Task: estimate the HSE06 hybrid DFT result for C on O's site next to N on O's site in α-Al2O3 (R-3c) (charge +1, spin 1, about C1 symmetry, nucleus: Al with 4 O at 1.75 to 2.18 Å, 1 N at 1.90 Å and 1 C at 2.02 Å, 2.02 Å from the atom with the most spin) (remark: the ground state is unsure; the isotropic part lacks core polarization).
Answer: ²⁷Al isotropic hyperfine coupling constant -20.9 MHz and axial hyperfine coupling constant b of ²⁷Al with A∥ = a + 2b 4.06 MHz

Q: What does PBEsol on HSE06 geometries give for O substituting for N in AlN (charge 0, spin 1/2, about Cs symmetry, nucleus: Al with 3 N at 1.86 to 1.87 Å and 1 O at 1.87 Å, 3.2 Å from the atom with the most spin) (remark: this charge is never the stable one; the isotropic part lacks core polarization)?
A: The ²⁷Al isotropic hyperfine coupling constant is 26.5 MHz and the axial hyperfine coupling constant b of ²⁷Al with A∥ = a + 2b is 1.48 MHz.